First-principles data

SrHgAsH [P3m1]
functional: MGGAC
mean electron effective mass: 0.17 electron masses

MgZn5Se4Te2 [P3m1]
functional: r²SCAN
mean electron effective mass: 0.15 electron masses

Sn4Ge3PbSi2 [R3m]
functional: HSE06
volume: 29 Å³ per atom

NbTaW2Si2 [Fmm2], on the lattice of HfTaW2Si2
functional: GGA-PBEsol
density of states within about 0.2 eV of the Fermi level: 0.777 states/eV per atom

CuNbO3 [C2/m], -3% (100) biaxial strain
functional: r²SCAN
remark: doubtful
mean electronic relative permittivity: 5.978
long-wavelength refractive index (mean over directions): 2.445

D019 WCo3, uniaxial strain ∥ [0001]: -2%
functional: r²SCAN
mean transverse strain: 0.366 %

Au2Al2Se3Te [C2]
functional: r2SCAN+D3(BJ)
volume: 25 Å³ per atom

ZrIrP [P-62m]
functional: HSE06
calculated band gap: 0.0 eV